formula & symmetry & functional & result & measured \\
\hline
TlSbTe2 & R-3m, #166 & r²SCAN+rVV10 & theoretical density 7.25 g/cm³; energy above the lowest-energy combination of other phases -24 meV per atom; E_coh 2.78 eV atom⁻¹ & density 7.34 g/cm³ (X-ray density) \\
FePdP & P4/nmm, #129 & r2SCAN & theoretical density 7.75 g/cm³; E_coh 4.43 eV atom⁻¹; DOS at EF 0.65 per eV per atom & - \\